Calculated properties

## amorphous MgSiO3, one N2 molecule, at one cell's bottleneck, centred 1.95 Å from the nearest atom of the undisturbed glass, closest contact N to O 2.28 Å
r2SCAN on r2SCAN+rVV10 geometries results
remark: not checked against measurements; a learned potential made the glass; bonds of the glass change; a lower path may be missing
permeation activation energy EP (maximum along the most favorable pathway through the glass, measured from the free gas): 2.98 eV
diffusion energy barrier ΔE_diff (top of the easiest pathway through the glass, with the lowest-energy site as zero): 2.41 eV

## β-Si₃N₄(0001) surface with 6.0 OH and 6.0 NH groups per nm², C atom (in C12H33N4Zr; bonded to 2 H, N and C; C-N 1.49 Å, C-C 1.51 Å) of reacted Zr(NEtMe)4 (turned into C12H33N4Zr (with H from the slab, on O)), coverage 0.67 × 10¹⁴ cm⁻²
r2SCAN on r2SCAN+rVV10 geometries results
remark: the surface is metastable, as it has a lower form; other products may be lower
Q_Bader of C (ground state): 0.30 e
Bader charge of C with the core hole (hole charge included): -0.78 e
screening electrons gained by the adsorbate with the core hole (Bader count, which overstates charge transfer): 0.07